{"compound": "Ta3NbC4", "space_group": "C2/m", "system": "+2% biaxial strain in the (001) plane", "method": "r2SCAN meta-GGA", "mean density of states in a window of roughly ±0.2 eV centred on EF [states/eV per atom]": 0.335, "strain energy Es [meV/atom]": 18.59, "mean in-plane stress σ∥ (positive = tensile) [GPa]": 13.02}
{"compound": "rock-salt VN", "space_group": "Fm-3m", "observed": "shear modulus 159 GPa (isotropic average), Young's modulus 380 GPa (cubic, 298 K); VN (cubic, Fm-3m): C11 530 GPa (epitaxial single-crystal film on MgO(001), 1.2 um thick, SAW velocity directional variation), C12 142 GPa (epitaxial single-crystal film on MgO(001), 2.6 um thick, SAW velocity directional variation)", "method": "DFT-LDA", "mean density of states in a window of roughly ±0.2 eV centred on EF [states/eV per atom]": 0.795, "average band velocity magnitude at EF [10⁵ m/s]": 4.630, "Voigt–Reuss–Hill shear modulus [GPa]": 184.5, "Hill Young's modulus EH [GPa]": 473.5, "C11 [GPa]": 736.4, "C12 [GPa]": 177.7}
{"compound": "monoclinic Ta3Ge4Si2", "space_group": "No. 5", "method": "GGA-PBEsol", "mean density of states in a window of roughly ±0.2 eV centred on EF [states/eV per atom]": 0.393}
{"compound": "orthorhombic HfZr2TaSi4", "space_group": "No. 47", "method": "GGA-PBE", "mean density of states in a window of roughly ±0.2 eV centred on EF [states/eV per atom]": 0.494}
{"compound": "cubic Fe3Pb", "space_group": "No. 225", "method": "r2SCAN meta-GGA", "mean density of states in a window of roughly ±0.2 eV centred on EF [states/eV per atom]": 0.908, "average band velocity magnitude at EF [10⁵ m/s]": 3.125, "spin polarisation near the Fermi level [%]": -64.38, "highest spin moment of any atom [Bohr magnetons]": 2.804}
{"compound": "orthorhombic TaSiCSn", "space_group": "No. 25", "method": "GGA-PBE", "remark": "doubtful", "mean density of states in a window of roughly ±0.2 eV centred on EF [states/eV per atom]": 0.543}
{"compound": "monoclinic Co3PtGeSi3", "space_group": "No. 6", "system": "with the lattice vectors of Co3NiGeSi3", "method": "GGA-PBE", "mean density of states in a window of roughly ±0.2 eV centred on EF [states/eV per atom]": 0.308}
{"compound": "monoclinic Pd4GeSi3", "space_group": "No. 6", "method": "GGA-PBE", "mean density of states in a window of roughly ±0.2 eV centred on EF [states/eV per atom]": 0.261}
{"compound": "trigonal ZrSnSe3Te", "space_group": "No. 156", "method": "DFT-LDA", "mean density of states in a window of roughly ±0.2 eV centred on EF [states/eV per atom]": 0.159}
{"compound": "cubic Ti3AlC", "space_group": "No. 221", "method": "WC", "mean density of states in a window of roughly ±0.2 eV centred on EF [states/eV per atom]": 0.584}
{"compound": "rhombohedral In2B3N4P", "space_group": "No. 160", "method": "PBE+D3(BJ)", "mean density of states in a window of roughly ±0.2 eV centred on EF [states/eV per atom]": 0.201}
{"compound": "hexagonal NbSTe", "space_group": "No. 187", "method": "vdW-DF-C09", "mean density of states in a window of roughly ±0.2 eV centred on EF [states/eV per atom]": 1.196}
{"compound": "rhombohedral Ti2CN", "space_group": "No. 166", "system": "ε_biax = +3% in the (0001) plane, all other strains zero", "method": "TPSS", "mean density of states in a window of roughly ±0.2 eV centred on EF [states/eV per atom]": 0.347, "average band velocity magnitude at EF [10⁵ m/s]": 5.668}
{"compound": "orthorhombic Pt2GeSi", "space_group": "No. 26", "system": "[001] axis strained by +2.4%, remaining dimensions unchanged", "method": "GGA-PBE", "mean density of states in a window of roughly ±0.2 eV centred on EF [states/eV per atom]": 0.237}
{"compound": "tetragonal Sr2TiNbO6", "space_group": "No. 123", "system": "applied [110]–[001] shear of +0.75%", "method": "SCAN", "mean density of states in a window of roughly ±0.2 eV centred on EF [states/eV per atom]": 0.214}
{"compound": "orthorhombic RhAl5", "space_group": "No. 38", "method": "DFT-LDA", "mean density of states in a window of roughly ±0.2 eV centred on EF [states/eV per atom]": 0.405}